Calculated properties

* Si migration along the Si⁰-Si³⁺-O path at the Si(110)/SiO₂ interface (model A, entry 8, Si-Si bond length 2.34 Å, Si-O-Si bond angle 134°): HSE formation energy relative to the atom in crystalline Si 4.12 eV, energy change in the hop -0.680 eV, migration barrier 0.92 eV
* H₃Si–GeH₃ bond insertion by CHF: HSE06 (PySCF) reaction energy -325.07 kJ/mol
* H₃CH₂Si–PH₂ bond insertion by SiHF: CCSD(T) at the basis limit insertion barrier 6.82 kJ/mol, reaction energy -186.29 kJ/mol
* boron moving along the Si(III)-O-Si(IV) bridge (no. 25, bridging angle 153°) at the interface between (001)-oriented silicon and SiO₂ (model B, charge q = +1): PET-MAD (a learned potential) migration barrier 1.82 eV
* Al-for-Si substitution in layer 3 of wide a-Ti₀.₅₀(Si,Ge)0.50/Si₀.₅Ge₀.₅ interface sample 3 (site 1, NN: 1 Ge + 3 Si): a tunnelling model on HSE06 with spin–orbit coupling log10 of the contact resistivity in Ω cm² -9.01
* Sn_Si on the film side of the a-Ti₀.₆₂(Si,Ge)0.38/Si₀.₅Ge₀.₅ interface (sample 3, site 1, coordination: 4 Ti + 3 Ge): HSE06 with spin–orbit coupling segregation energy from the bulk 0.33 eV, shift of the electron barrier -0.034 eV
* oxygen on Cu(111): r²SCAN (our DFT code, free layers: 2, k points: 12, layers: 4) O adsorption energy from 1/2 to 1 ML 1.07 eV
* Ga_Si impurity at film site 20 in wide sample 3 of the Si/a-Ti₀.₅₀Si₀.₅₀ interface (local coordination 6 Ti + 4 Si): HSE06 with spin–orbit coupling segregation energy from the bulk -0.83 eV, shift of the electron barrier 0.006 eV
* Σ7(123) grain boundary in Rh with O at interstitial site 2: r²SCAN (our DFT code, on a learned potential's structure, grain ang: 14, mesh ang: 32, relaxed ang: 10) segregation energy per defect -0.78 eV
* a Σ5(310) grain boundary in Mo with C in hole 1 and O in hole 2 and N for its tight atom: r²SCAN segregation energy per defect -1.87 eV, excess volume 1.44 Å
* P for Si in the film (site 8, with 4 Ti and 5 Si as neighbours) at a contact of amorphous Ti0.50Si0.50 on Si, wide sample 4: a tunnelling model on HSE06 with spin–orbit coupling log10 of the contact resistivity in Ω cm² -9.20
* a Σ13(510) grain boundary in Mo with its roomy atom taken out and its tight atom taken out: r²SCAN (VASP, on a learned potential's structure, cutoff ev: 450, mesh ang: 32, semicore: True) segregation energy per defect -3.02 eV, boundary energy 2.011 J/m²
* substitutional As on Si site 2 (2 Ti and 2 Si neighbors) in layer 1 of the a-Ti₀.₅₀Si₀.₅₀/Si interface (sample 10): r²SCAN volume added by the dopant -1.82 Å³, energy left once the dopant is taken out 0.00082 eV, volume change left once the dopant is taken out, in size 0.0051 Å³
* atomic oxygen on a -2% strained Ru(0001) surface: r²SCAN (VASP, free layers: 3, k points: 16, layers: 7) O adsorption energy at 1/4 ML -3.02 eV, change in work function at 1/4 ML 0.20 eV
* Co Σ19(331) GB + O (interstitial, site 1): r²SCAN segregation energy per defect -1.52 eV, excess volume 0.444 Å
* Ir Σ19(331) GB + P (interstitial, site 1): LDA (VASP, on a learned potential's structure, mesh ang: 32) segregation energy per defect -2.24 eV, boundary energy -0.65 J/m²
* As hopping along Si³⁺-O-Si⁴⁺ at a Si(110)/SiO2 interface, model A (across 4: Si-O-Si 129°): r²SCAN (CP2K, on a learned potential's structure, spin orbit: False) migration barrier 0.52 eV
* B for Si in plane 5 (site 2, with 4 Si as neighbours) at a contact of amorphous Ti0.50Si0.50 on Si, sample 20: r²SCAN (VASP, relaxed, k points: 6) segregation energy from the bulk -0.24 eV, shift of the electron barrier 1.081 eV, volume added by the dopant -11.4 Å³
* a Σ3(111) grain boundary in Mo with S in hole 1 and S in hole 3: LDA (CP2K, on a learned potential's structure, grid ry: 600, mesh ang: 28, transmission mesh ang: 130) specific resistance 1.816 fΩ m²
* oxygen on Hf(0001) at -2% strain: RPA (VASP, free layers: 2, k points: 12, layers: 4) O adsorption energy from 1/2 to 1 ML -5.05 eV
* Se substituting for Si in plane 4 (site 6, 4 Si neighbors) at the a-Ti₀.₅₀Si₀.₅₀/Si interface, wide sample 8: r²SCAN volume added by the dopant 5.85 Å³, energy left once the dopant is taken out 0.00071 eV, volume change left once the dopant is taken out, in size 0.087 Å³
* O adlayer on a monolayer Tc film on Ru(0001) under an imposed strain of +2%: r²SCAN (VASP, free layers: 3, k points: 12, layers: 7) O adsorption energy at 1/4 ML -3.95 eV, O adsorption energy from 1/4 to 1/2 ML -3.63 eV, O adsorption energy from 1/2 to 1 ML -3.15 eV
* a Σ27(115) grain boundary in Cu with S in hole 1: LDA (CP2K, on a learned potential's structure) specific resistance 0.624 fΩ m²
* a (11-23) grain boundary in Ru with C in hole 1: r²SCAN (CP2K, on a learned potential's structure, mesh ang: 28, transmission mesh ang: 130) specific resistance 0.67 fΩ m²